Computed values

LAK on r2SCAN geometries run on amorphous oxide of In and Zn in the atomic ratio 2:1, In atom (bonded to 5 O at 2.04 to 2.25 Å), non-defective cell, melt-quench realization 8 (remark: such values missed their lab check, which had only other elements; a learned potential made the glass) finished: C_Q (e²qQ/h) of ¹¹⁵In = 215 MHz
LAK on r2SCAN geometries run on amorphous In-Zn oxide (In:Zn = 5:1), In atom (bonded to 4 O and 1 H; to 4 O without the defect; 1.94 Å from the defect) at interstitial H (charge -1; as H on metal; nearest metals In at 1.8 Å, In at 1.9 Å, In at 2.1 Å, Zn at 3.1 Å and In at 3.4 Å) (remark: such values missed their lab check, which had only other elements; a learned potential made the glass; the structure isn't a minimum in HSE06; usually not the lowest form at this charge) finished: C_Q (e²qQ/h) of ¹¹⁵In = -185 MHz
HSE06 on r2SCAN geometries run on amorphous oxide of In and Zn in the atomic ratio 1:1, In atom (bonded to 5 O; 3.98 Å from the defect) at interstitial H (charge -1; as H on metal; nearest metals Zn at 1.7 Å, Zn at 1.8 Å, Zn at 2.8 Å, Zn at 3.1 Å and In at 3.5 Å) (remark: such values missed their lab check, which had only other elements; a learned potential made the glass; usually not the lowest form at this charge) finished: C_Q (e²qQ/h) of ¹¹⁵In = 325 MHz
HSE06 on r2SCAN geometries run on amorphous 3:2:1 indium-gallium-zinc oxide, In atom (bonded to 5 O; 2.55 Å from the defect) at an O vacancy holding one H (charge +1; as H on metal; the missing O was bonded to 1 In and 2 Ga; nearest metals Ga at 1.7 Å, Ga at 2.1 Å, In at 2.5 Å, Ga at 3.0 Å and Zn at 3.6 Å) (remark: such values missed their lab check, which had only other elements; a learned potential made the glass) finished: C_Q (e²qQ/h) of ¹¹⁵In = 141 MHz